- 2×1 dimer-reconstructed diamond(100) surface, one H per dimer atom, etch step Cl2(g) → 2 Cl (near the surface, with no covalent bond to it), with none of the surface's bonds parted (the first reaction of Cl2 near the C-C dimer bond of (*C)2(*CH)CH), 1.01 nm² supercell: HSE06-D3(BJ)//r2SCAN+rVV10 (remark: not checked against measurements; its electronic state is in doubt) energy of reaction, separated reactants to product 1.42 eV
- amorphous form of Ga2O3, Ga atom (bonded to 5 O; to 4 O without the defect; 3.83 Å from the defect) at interstitial H (charge -1; as a hydroxyl; nearest metals Ga at 2.4 Å, Ga at 2.5 Å, Ga at 2.7 Å, Ga at 2.7 Å and Ga at 2.8 Å): HSE06 on r2SCAN geometries (remark: such values missed their lab check; a learned potential made the glass; metals trap two of the electrons) nuclear quadrupole coupling constant C_Q of ⁷¹Ga -19.5 MHz
- a-InZnO (In:Zn = 2:1), O atom (bonded to 3 In; to 3 In and 1 Zn without the defect; 2.55 Å from the defect) at an O vacancy (charge 0; the missing O was bonded to 4 In; nearest metals In at 2.0 Å, In at 2.0 Å, In at 2.5 Å, In at 2.6 Å and In at 3.3 Å): HSE06 on r2SCAN geometries (remark: such values missed their lab check; a learned potential made the glass; it may ionize in a larger cell; includes a lasting rearrangement of the glass) ¹⁷O NMR quadrupolar coupling parameter C_Q 4.77 MHz
- monoclinic hafnium dioxide, vacant O site complexed with a Ba-on-Hf substitution, charge -1, spin 1/2, on the O site with 3 Hf at a mean 2.08 Å, about C1 symmetry, nucleus: O with 4 Hf at 2.17 to 2.27 Å, 2.19 Å from the atom with the most spin: r2SCAN on HSE06 geometries (remark: in a test radical the isotropic part was over 25% off the all-electron value) isotropic part of the ¹⁷O hyperfine tensor -30.2 MHz, electron–nuclear dipolar coupling constant T for ¹⁷O (A∥ = A_iso + 2T) -6.41 MHz
- bare C54-TiSi2(001), surface Ti atom (bonded to 8 Si, and to O of the adsorbate; level with the adsorbate-free surface's top heavy atom; one of 2 alike) beside intact adsorbed SO2, coverage 0.64 per nm²: r2SCAN on r2SCAN+rVV10 geometries (remark: the thin slab distorts; the surface is metastable, as it has a lower form; at best metastable, as a reacted form is lower) Ti Bader charge (ground state) 1.28 e, Bader charge of Ti with the core hole (hole charge included) 0.88 e, peak-to-peak variation of the initial-state titanium 2p3/2 shift among like atoms 0.18 eV
- wurtzite aluminium nitride (space group P63mc), Ti-on-Al substitution complexed with a Si-on-Al substitution, charge state -1, total spin 3/2, approximate point group C1: PBEsol on HSE06 geometries total spin-up minus spin-down population of the Al atoms 0.67 electrons, total spin-up minus spin-down population of the N atoms 0.60 electrons, total spin-up minus spin-down population of the Si atoms 0.04 electrons, total spin-up minus spin-down population of the Ti atoms 1.69 electrons
- reaction Rh(MeCp)(chd)* → Rh(cyclo[CH2CHCHCHCHCH])(MeCp)* + H* on Rh(111) precovered with 1.3 (MeCp) per nm², 1.57 nm² cell, chd: 1,3-cyclohexadiene: RPBE//rev-vdW-DF2 (remark: any barrier to entering the layer is left out) E_TS relative to the gas-phase reactant 1.57 eV
- sinoite (disilicon dinitride oxide), N antisite on the O site complexed with a C-on-N substitution, charge +1, spin 1/2, about C1 symmetry, nucleus: C with 1 N at 1.48 Å and 3 Si at 1.83 to 2.02 Å, part of the defect, 1.48 Å from the atom with the most spin: PBEsol on HSE06 geometries carbon-13 contact hyperfine coupling 6.53 MHz, b(¹³C) (where A∥ = a + 2b) 25.4 MHz, net unpaired spin inside the atomic Voronoi polyhedron 0.261 electrons
- beta-trisilicon tetranitride (space group P63/m), Cd-on-Si substitution, charge 0, spin 1, about Cs symmetry, nucleus: N with 3 Si at 1.72 to 1.73 Å, 4.8 Å from the atom with the most spin, mean of 2 alike: HSE06 ¹⁴N isotropic hyperfine coupling constant 1.72 MHz, axial part b of the ¹⁴N hyperfine interaction (A∥ = a_iso + 2b) 1.65 MHz, e²Qq/h (¹⁴N) -2.08 MHz, EFG asymmetry (V_xx − V_yy)/V_zz 0.10, net unpaired spin inside the atomic Voronoi polyhedron 0.056 electrons, site-projected net spin of s character (PAW sphere) 0.002 electrons
- the reaction Al(CH3)* → Al* + CH3* on Al/Cu-terminated η2-CuAl(001) (axes b < c < a): r2SCAN+rVV10//rev-vdW-DF2 (remark: this method puts whole depositions too far uphill) ΔE_rxn (species adsorbed separately) -0.12 eV
- GaN(10-10), with one F on each top Ga and one H on each top N, etch step *GaF + *NH + HCl(g) → *GaF-Cl + *NH-H (HCl splitting its H-Cl bond over GaF and NH), 0.99 nm² cell: transition-state theory on rev-vdW-DF2//r2SCAN+rVV10 (remark: not checked against measurements) log base 10 of the number of barrier crossings per second per open site from the gas at 25 °C and 1 Torr -22.4, log base 10 of the number of barrier crossings per second per open site from the gas at 250 °C and 1 Torr -11.9, log base 10 of the number of barrier crossings per second per open site from the gas at 600 °C and 1 Torr -6.2, log10(k/s⁻¹) for barrier crossing from the adsorbed state at 25 °C -19.6, log10(k/s⁻¹) for barrier crossing from the adsorbed state at 250 °C -6.4, log10(k/s⁻¹) for barrier crossing from the adsorbed state at 600 °C 0.7
- amorphous Ga-Zn oxide (Ga:Zn = 2:1), O atom (of a hydroxyl; neighbours Ga at 1.84 Å (which has 4 O), Ga at 1.93 Å (5 O); H at 1.008 Å; 1.01 Å from the defect) at interstitial H (charge +1; as a hydroxyl; nearest metals Ga at 2.3 Å, Ga at 2.5 Å, Ga at 2.5 Å, Ga at 2.7 Å and Zn at 2.8 Å): r2SCAN ΔSCF (remark: a learned potential made the glass; includes a lasting rearrangement of the glass; without the cell's charged background, about 0.2 eV higher per unit of positive charge) O 1s BE shift vs. mean O BE of the defect-free film 1.28 eV
- adsorbed atomic H layer on the Ru(10-10) face, 10.1 at./nm² of H: r2SCAN+rVV10 on rescaled rev-vdW-DF2 geometries (remark: the same calculation in rev-vdW-DF2 missed its lab check on pure metals) mean adsorption energy of H per atom, gas-phase ½ H2 reference, negative if exothermic -0.65 eV
- Mo(110)/wz-Al0.67Sc0.33N(0001)/Mo(110) heterostructure under short-circuit conditions, 8 cation planes thick, ordered alloy with zigzag chains of the rarer cation, bcc Mo strained to fit the film, abrupt single-domain model, polarized from bottom to top, with one N vacancy in the layer of cation plane 4 from the bottom, one per 83 Å², neutral cell, planes counted from the interface that the polarization points away from: r2SCAN+rVV10 (remark: not checked against measurements) plane-resolved DOS at E = E_F in cation plane no. 1 0.047 per eV per cation, plane-resolved DOS at E = E_F in cation plane no. 2 0.0068 per eV per cation, plane-resolved DOS at E = E_F in cation plane no. 3 0.0013 per eV per cation, plane-resolved DOS at E = E_F in cation plane no. 4 0.00026 per eV per cation, plane-resolved DOS at E = E_F in cation plane no. 5 0.00031 per eV per cation, plane-resolved DOS at E = E_F in cation plane no. 6 0.0014 per eV per cation
- α-quartz GeO2 (space group P3121), Hf on Ge's site next to a vacancy of Ge, charge -1, spin 1/2, about C1 symmetry, nucleus: O with 1 O at 1.31 Å and 1 Hf at 2.57 Å, part of the defect and with the most spin: HSE06 spin-up minus spin-down p occupation in the atom's PAW sphere 0.554 electrons
- W(NtBu)2(NMe2)2 adsorbed on fluorinated bixbyite In2O3(111), with 3.4 bridging F per nm², associative (non-dissociative) adsorption at 0.56 nm⁻²: RPBE-D3//r2SCAN+rVV10 (remark: not checked against measurements; a bond of the surface opens) ΔE_ads (negative means binding) -1.33 eV